Calculated properties

We ran DD-RSH-CAM on Sr on Ga's site in zinc-blende GaSb (F-43m) and found that its shortest Sr–Sb bond length, q = +1 is 3.09 Å, its displacement of Sr from the lattice site in charge state +1 is 1.43 Å, its shortest Sr–Sb bond length, q = 0 is 3.07 Å, its displacement of Sr from the lattice site in charge state 0 is 1.39 Å, its shortest Sr–Sb bond length, q = -1 is 2.98 Å and its displacement of Sr from the lattice site in charge state -1 is 2.07 Å.